First-principles data

| Formula | Case | Functional | Shortest Co–Co bond length [Å] | Length of the longest cobalt–cobalt bond [Å] | Surface–adsorbate Co–Cl bond length [Å] |
|---|---|---|---|---|---|
| uncovered (0001) face of cobalt | surface Co atom (bonded to 9 Co, and to Cl of the adsorbate; 0.1 Å above the adsorbate-free surface's top heavy atom; one of 4 alike) beside intact adsorbed ZrCl4, adsorption density 1.19 nm⁻² | r2SCAN+rVV10 | 2.42 | 2.51 | 2.53 |